Simulation summary

Crystal	Symmetry	System	Method	Remark	Result
trigonal ZrTaC2	P3m1	-	PW91	doubtful: it includes the strain energy of another functional's geometry	energy relative to the P-3m1 ordering -24.97 meV per atom
rhombohedral ordered Sc0.5Ga0.5N	R-3m	-	PBE0	doubtful: it includes the strain energy of another functional's geometry	energy relative to the P-3m1 ordering -0.090 meV per atom
ScInN2	R-3m	-	DFT-PBE	-	energy relative to the P-3m1 ordering 19.26 meV per atom
WMo2N3	P63/mmc	-	PW91	doubtful: it includes the strain energy of another functional's geometry	energy relative to the P-3m1 ordering -0.151 meV per atom
trigonal Cu2ScGaO4	P-31m	-	revPBE	doubtful: it includes the strain energy of another functional's geometry	energy relative to the P-3m1 ordering 5.450 meV per atom
HfMo2N3	P-6m2	-	WC	doubtful: it includes the strain energy of another functional's geometry	energy relative to the P-3m1 ordering 15.26 meV per atom
hexagonal NbTiAlC	P63mc	-	PET-OMAD-S (machine-learned potential)	-	energy relative to the P-3m1 ordering -22.29 meV per atom
monoclinic CaMgCl4	C2/m	C2/m site ordering, fraction of unlike pairs = 67%	PBE+D3(BJ)	-	energy relative to the P-3m1 ordering -15.16 meV per atom
orthorhombic LiSbTe2	Pmma	-	MACE-MPA-0 (machine-learned potential)	-	energy relative to the P-3m1 ordering 19.68 meV per atom
Cu2AlGaO4	P-31m	-	revPBE	doubtful: it includes the strain energy of another functional's geometry	energy relative to the P-3m1 ordering -5.700 meV per atom
ZrTaAlC	P-6m2	-	optB88-vdW	doubtful: it includes the strain energy of another functional's geometry	energy relative to the P-3m1 ordering -35.13 meV per atom
trigonal Cu2InScO4	P-31m	-	DFT-PBE	-	energy relative to the P-3m1 ordering 17.43 meV per atom; directionally averaged hole effective mass (harmonic mean) 2.529 mₑ